## Hf3Zr3TaN8 (R-3m), neutral Ta on the Hf site, 30-atom cell, from the pure elements
PET-OMat-S (machine-learned potential) results
defect formation enthalpy ΔHf: 1.65 eV

## NbCrPt6 (P4/mmm)
r2SCAN results
electronic DOS in a window of about ±0.4 eV centered on the Fermi energy: 0.687 states/eV per atom
spin polarisation of the electronic states near the Fermi level: 45.35 %
largest local spin magnetic moment μ_spin: 3.565 μB

## CoAgAl2 (P-3m1)
r2SCAN results
remark: doubtful
mean magnitude of the group velocity on the Fermi surface: 5.635 10⁵ m/s

## Hg3STe2 (I-4m2), (100) surface, 4.5 Å film
r2SCAN results
surface energy: 0.13 J/m2

## Cs2LiAlCl6 (P-3m1), Sn substituting for Al, 25% Sn
PBEsol results
net magnetic moment of the simulation cell (spin only): 1 μB
largest local spin magnetic moment μ_spin: 0.281 μB

## CdZn2O3 (I-4m2), (100) slab, 5.0 Å film
HISS results
ionization potential: 6.76 eV

## YbMnSb2 (P4/nmm), Cd substituting for Sb (8-fold site), 1 in 16
PBEsol results
remark: doubtful
substitution energy E_sub: 0.06 eV

## Ti4WMn5 (P4/mmm), (110) slab, 8.3 Å film
PBEsol results
electronic DOS in a window of about ±0.2 eV centered on the Fermi energy: 1.085 states/eV per atom
spin polarisation of the electronic states near the Fermi level: -27.05 %
largest local spin magnetic moment μ_spin: 1.985 μB

## CsRbNbVN4 (F-43m)
PBEsol results
isotropic shear modulus μ (Hill approximation): 33.31 GPa
aggregate Young's modulus Y (VRH): 90.42 GPa
single-crystal elastic constant C11: 133.3 GPa
single-crystal elastic constant C12: 91.95 GPa
single-crystal elastic constant C44: 45.86 GPa
maximum zone-centre phonon frequency ω_max of the modelled cell: 1072 cm⁻¹

## LaFe (R-3m)
HSE06 results
remark: doubtful: the result may owe much to the strain of another method's geometry
net spin moment: 1.12 Bohr magnetons per atom

## In7NP6 (Cm), Sb substituting for P (site 3 of 3), 1 in 12
BLYP results
remark: doubtful: it includes the strain energy of another functional's geometry
substitution energy E_sub: 0.59 eV

## Sc5Bi4Te (I4/m), (110) surface, 13.2 Å film
N12 results
electronic DOS in a window of about ±0.2 eV centered on the Fermi energy: 0.326 states/eV per atom